First-principles data

- Si vacancy defect on the CrB-type ScSi(010) surface terminated by both Sc and Si atoms, ideal cut, lowest-energy termination: RPBE (remark: the same calculation in r2SCAN missed its lab check on pure metals' adatoms; uses lower magnetic states in which it wasn't relaxed) migration barrier (along [001]) 2.43 eV, activation energy of diffusion, formation plus migration (along [001], stoichiometric crystal at 300 °C) 4.16 eV, migration barrier (across [001]) 2.88 eV, activation energy of diffusion, formation plus migration (across [001], stoichiometric crystal at 300 °C) 4.61 eV
- the transition state for diffusion of F into the Al/Sc-terminated Al3Sc(111) surface, the most weakly bound atom of an adsorbed layer of 10.3 F atoms/nm² (9 per cell), with the others left on the surface, between its most stable site on the surface and that up to 2.15 Å deep: rev-vdW-DF2 (remark: the saddle leads to a state with another adatom moved) distance from F to the nearest Al 1.96 Å, distance from F to the nearest other F of the layer 2.53 Å
- amorphous InGaZnO4 (cooled at 270 K/ps), O atom (bonded to 1 In, 1 Ga and 1 Zn; 3.46 Å from the defect) at an O vacancy holding one H (charge +1; as H on metal; the missing O was bonded to 2 In and 1 Zn; nearest metals Zn at 1.9 Å, In at 2.1 Å, In at 2.3 Å, Ga at 3.2 Å and Ga at 3.3 Å): r2SCAN (remark: not checked against measurements; a learned potential made the glass; without the cell's charged background, about 0.2 eV higher per unit of positive charge; with the core hole its sign may differ) initial-state O 1s binding-energy shift (relative to its element's mean in the defect-free film) 0.26 eV, initial-state O 1s binding-energy shift (relative to the same atom without the defect) 0.23 eV
- Ru (P63/mmc), cleavage along a (0001) plane decorated with B interstitials, 3.95 B per nm² or 1 per 4 primitive cells of the plane, neutral cell, cut between atomic planes 2.13 Å apart: PBEsol on rescaled r2SCAN geometries (remark: not checked against measurements) change in the relaxed work of separation per B atom (its segregation energy from the crystal to the new surface, negative if it embrittles) -1.12 eV, relative change in the relaxed work of separation (from the pure crystal's) -11.7 %, relaxed work of separation (both faces together) 5.41 J/m²
- extra Se atom on the surface of free-standing puckered monolayer GeSe: dielectric-dependent range-separated hybrid r2SCAN (remark: depends on the cell's size; an unsure charge correction; a charge is only barely stable; such values missed their lab check) transition level above valence band (+2/+1) -0.28 eV, transition level below conduction band (+2/+1) 2.94 eV, transition level relative to the vacuum level (+2/+1) -5.80 eV
- elementary step Ta(NH)Cl* → Ta(NH)* + Cl* on the N-terminated (10-11) surface of ε-phase TaN: optB88-vdW//rev-vdW-DF2 (remark: this method puts whole depositions too far uphill) reaction energy (each species adsorbed separately) 0.22 eV
- gaseous SiH2(OH2)⁻, doublet, in loosely held pieces, anion of: aquadihydridosilicon: ωB97X-D3(BJ) zero-point energy 0.956 eV, lowest harmonic wavenumber 105 cm-1, highest harmonic wavenumber 3888 cm-1
- BF* + H* -> HF* + B* step on the Mo(111) slab: r2SCAN+rVV10//rev-vdW-DF2 (remark: not checked against measurements) reaction energy (each species adsorbed separately) 1.41 eV
- surface reaction SiClI2(ads) → SiI2(ads) + Cl(ads) on C49-TiSi2(021) with Si termination (lattice parameters a < c < b): r2SCAN+rVV10//rev-vdW-DF2 (remark: the same calculation in rev-vdW-DF2 missed its lab check; the surface itself rearranges; an adsorbate has partly split; the barrier may be far too high, as the path may not begin at the reactant's lowest pose) activation barrier from the adsorbed reactant 0.69 eV
- amorphous Ga-Zn-O with Ga:Zn = 1:5, hydroxyl's O at interstitial H (charge -1; with two electrons trapped on metals): r2SCAN ΔSCF (remark: a learned potential made the glass; some sites may ionize in a larger cell; most sites include a lasting rearrangement of the glass; most sites are probably less stable than at charge +1) scatter (1σ) of the core-level O 1s binding-energy shift (over 8 sites) 0.52 eV
- amorphous Ga-Zn-O with Ga:Zn = 1:2, Ga atom (neighbours O at 1.84, 1.85, 1.88 and 1.95 Å; nearest metal Zn at 2.81 Å; 2.1 Å from the defect) at an O vacancy holding one H (charge 0; as H on metal; the missing O was bonded to 3 Ga; nearest metals Ga at 1.7 Å, Ga at 1.9 Å, Ga at 2.1 Å, Zn at 2.6 Å and Zn at 3.4 Å): r2SCAN (remark: not checked against measurements; a learned potential made the glass; it may ionize in a larger cell; this method's Ga and In couplings were 30 to 70% too small in two measured radicals; the isotropic part lacks core polarization; this form is never the stable one in HSE06) isotropic ⁶⁹Ga hyperfine coupling 203 MHz, principal ⁶⁹Ga hyperfine value (smallest in size) 188 MHz, principal ⁶⁹Ga hyperfine value (middle in size) 190 MHz, principal ⁶⁹Ga hyperfine value (largest in size) 231 MHz
- amorphous In-Zn-O with In:Zn = 1:5, O atom (neighbours Zn at 1.97 Å (which has 4 O), Zn at 2.04 Å (4 O), In at 2.11 Å (5 O), Zn at 2.18 Å (4 O); H at 2.18 Å; 2.18 Å from the defect) at interstitial H (charge 0; as H on metal; nearest metals Zn at 1.6 Å, Zn at 1.8 Å, In at 2.7 Å, Zn at 2.9 Å and Zn at 2.9 Å): LAK on r2SCAN geometries (remark: a learned potential made the glass; the structure isn't a minimum in HSE06; this form is never the stable one in HSE06) isotropic ¹⁷O hyperfine coupling -52.0 MHz, principal ¹⁷O hyperfine value (smallest in size) -29.0 MHz, principal ¹⁷O hyperfine value (middle in size) -29.0 MHz, principal ¹⁷O hyperfine value (largest in size) -96.0 MHz
- gas-phase reaction MoO2Br2 + SiH3OSiOSiH3 → MoO2(SiBr(OSiH3)2)Br, second reactant: a molecular model of a twofold Si, which is a silylene; surface modeled: silica: transition-state theory with Eckart tunneling on r2SCAN-D4//ωB97X-D3(BJ) (remark: not checked against measurements; in ωB97M-V at 300 °C it's limited by collisions, so only an upper bound; overstated, as the saddle lies below the reactants) log10 of the rate constant in cm³ molecule⁻¹ s⁻¹ (100 °C, high-pressure limit) -9.6, log10 of the rate constant in cm³ molecule⁻¹ s⁻¹ (200 °C, high-pressure limit) -9.6, log10 of the rate constant in cm³ molecule⁻¹ s⁻¹ (300 °C, high-pressure limit) -9.5, log10 of the rate constant in cm³ molecule⁻¹ s⁻¹ (400 °C, high-pressure limit) -9.5
- gas-phase reaction ScCl3 + H2O → ScCl2(OH) + HCl: ωB97M-V (remark: not checked against measurements; the saddle lies below the separated products; the reactants first form a complex; a lower saddle may have been missed; the barrier from the reactants' complex may be much higher) activation enthalpy at 298 K (one step, from separated reactants) -28.7 kJ/mol, Gibbs energy of activation at 298 K and 1 bar (one step, from separated reactants) 10 kJ/mol, Gibbs energy of activation at 500 K and 1 bar (one step, from separated reactants) 37 kJ/mol, Gibbs energy of activation at 700 K and 1 bar (one step, from separated reactants) 64 kJ/mol, activation entropy at 298 K and 1 bar (one step, from separated reactants) -131 J/(mol K)
- gaseous SnMe2I2, name: diiododimethyltin: ωB97X-D3(BJ) zero-point energy 2.023 eV
- amorphous SiC:H with a hydrogen content of 42 at.% (simulation cell Si40C44H60), reaction Si-CH3 + H2 → Si-H + CH4 of one molecule with one Si-CH3 bond, lowest found in a search over such bonds: rev-vdW-DF2 on r2SCAN+rVV10 geometries (remark: barely checked against measurements; the glass is a bond-switching model; probably about 0.2 eV too low, to judge by coupled cluster on molecules) transition-state energy (relative to the free gas and the empty glass) 2.54 eV
- AlMe2Cl adsorbed on bare diamond(100), with symmetric dimers (2×1), coverage 0.99 per nm², intact: RPBE-D3//r2SCAN+rVV10 (remark: the same calculation in r2SCAN+rVV10 missed its lab check; partly dissociated, with a bond stretched by over 18%; counts from the monomer, though the vapour can be largely dimers; at best metastable, as a reacted form is lower in r2SCAN+rVV10) adsorption energy (negative if bound) -1.11 eV
- Ge(110):Cl, reaction P(SiH3)3(g) + Cl* → P(SiH3)2* + SiH3Cl(g) (exchange with a surface group; the two bonds swap partners) at a surface Ge atom, 1.36 nm² cell: r2SCAN+rVV10 (remark: not checked against measurements; includes the strain of a crowded layer) activation barrier (from the adsorbed state) 2.35 eV, transition-state energy (relative to the separated reactants) 1.96 eV, reverse barrier (from the adsorbed products) 0.17 eV
- the gas-phase oxidative addition RuCl2(CO)2 + H2 → RuH2Cl2(CO)2: PW6B95-D3(BJ)//ωB97X-D3(BJ) (remark: the same calculation in ωB97M-V missed its lab check on transition metals' reaction enthalpies; a species has a lower, rearranged form) reaction enthalpy at 298 K 9.9 kJ/mol
- amorphous SiO2 film surface with an areal OH density of 4.1/nm², tricarbonyl(trimethylenemethane)ruthenium adsorbed on a full inhibitor layer of trimethoxy(propyl)silane (bound by Si(nPr)(OMe)3 + H* → SiC5H13O2* + CH4O; 2.8 per nm²), less one molecule per cell,, 1.45 nm² cell: transition-state theory on HSE06-D3(BJ)//r2SCAN+rVV10 (remark: not checked against measurements; one patch of a glass that a learned potential made; the slab has a lower form; with estimated vibrations) Arrhenius activation energy of molecular desorption (250 °C) 0.73 eV, log10 of the rate constant of molecular desorption in s⁻¹ (150 °C) 8.8, log10 of the rate constant of molecular desorption in s⁻¹ (250 °C) 10.5, log10 of the rate constant of molecular desorption in s⁻¹ (350 °C) 11.6
- the aqueous equilibrium [Ge(OH)4] + H2O2 ⇌ [Ge(HO2)(OH)3(H2O)], ligand, in any protonation state: peroxide: ωB97M-V/SMD//B3LYP-D4 with no outer waters (remark: not checked against measurements, and ωB97M-V/SMD's mean absolute error on binding constants is 8.1 log units) log10 of the equilibrium constant at 25 °C -6.1, standard Gibbs energy of reaction at 25 °C 34.6 kJ/mol
- the Σ55 (9-52)[11-2] symmetric tilt grain boundary in bcc W: r2SCAN (remark: not checked against measurements) work of separation to the crystal's plain, relaxed faces 5.01 J/m², work of cleaving the perfect crystal on the boundary's planes 7.91 J/m²
- gas-phase ion-pair formation e⁻ + Co(CO)2(NO)(CNMe) → Co(CO)(NO)(CNMe)⁻ + CO⁺ + e⁻, CNMe: methyl isocyanide: ωB97M-V//ωB97X-D3(BJ) (remark: not checked against measurements; the double hybrid and the other functionals disagree; spin-contaminated) thermochemical threshold energy at 0 K 14.39 eV
- bare TiN(100), reaction Ru(tmm)(CO)3 → Ru(tmm)(CO)2* + CO* (Ru(tmm)(CO)3 = tricarbonyl(trimethylenemethane)ruthenium) at a full inhibitor layer of hexanethiol (bound by HexSH → C6H13S* + ½ H2; 5.6 per nm²), 1.78 nm² cell: optB88-vdW//r2SCAN+rVV10 (remark: not checked against measurements; from a constrained structure, not a true saddle; its electronic state is in doubt; other bonds change too) activation barrier (from the adsorbed state) 7.31 eV